Computed values

monoclinic C4H16As2N2O8 (P21/c, No. 14)
functional: r2SCAN+rVV10
m*_h,b: 11 mₑ
effective mass of holes in a direction inclined at 28° to [10−1]: 21 mₑ

Sc3CBi (Pm-3m)
functional: r²SCAN
E_form: -0.77 eV atom⁻¹

Ba2AlSnSe5 (Cmc21), 119Sn Mössbauer spectrum
functional: r2SCAN+rVV10
Sn isomer shift relative to CaSnO3 or SnO2: 2.75 mm/s
QS(Sn): 0.44 mm/s
tin electric field gradient (V_zz): -5.19 ×10²¹ V/m²
Sn quadrupolar asymmetry parameter η_Q: 0.41

orthorhombic HoOsB4 (Pbam, No. 55)
functional: r²SCAN
L* value: 69
colour parameter a*: 1
CIELAB yellow-blue coordinate b*: -2
C*: 2

hexagonal ZrAuZn4 (P6/mmm, No. 191)
functional: r²SCAN
σ_abs/V for a small spherical nanoparticle in water at λ = 400–700 nm: 17 μm²/μm³
σ_abs/V for a small spherical nanoparticle in water at λ = 700–1350 nm: 6.2 μm²/μm³

tetragonal Nb2W3 (I4/mmm, No. 139)
functional: r²SCAN
ħω_p (intraband, unscreened): 7.14 eV
smallest eigenvalue of the unscreened plasma frequency tensor: 6.40 eV
ħω of the lowest plasmon: 14.87 eV
Q_LSP (−ε′/ε″) at 633 nm: 0.12
absorptance averaged over the solar spectrum in the opaque limit: 35 %
luminous transmittance of a 10 nm thick film: 19 %

tetragonal Y2Rh5P2 (P4/mmm, No. 123)
functional: r²SCAN
σ_abs/V for a small spherical nanoparticle in water at λ = 400–700 nm: 16 μm²/μm³
σ_abs/V for a small spherical nanoparticle in water at λ = 700–1350 nm: 4.0 μm²/μm³

orthorhombic K3Hg2 (Immm, No. 71)
functional: r²SCAN
L* value: 86
colour parameter a*: 0.00
CIELAB yellow-blue coordinate b*: 27
C*: 27

rhombohedral Sc3Hf4TaN8 (R-3m, No. 166)
functional: r²SCAN
N(E_F): 0.26 per eV per atom

LiAcMgSe3 (P21/m)
functional: r²SCAN
avg. Bader charge (Li): 0.87 e
avg. Bader charge (Mg): 1.68 e
avg. Bader charge (Ac): 2.02 e
avg. Bader charge (Se): -1.52 e

tetragonal Mg2MnF6 (P42/mnm, No. 136)
functional: r2SCAN+U
DOS effective mass m_d* of the conduction band: 0.34 mₑ
conduction band effective density of states N_c at 300 K: 4.9e+18 cm⁻³
separation between the lowest conduction band and the next one of the same spin: 1.70 eV
separation between E_c↑ and E_c↓: 0.49 eV
effective mass of a hole (m*_h): 3.8 mₑ
hole density-of-states effective mass: 14 mₑ

SmCuSb2 (P4/nmm)
functional: r²SCAN
reflectance at 450 nm: 47 %
reflectance at 550 nm: 48 %
reflectance at 633 nm: 49 %
reflectance at 650 nm: 49 %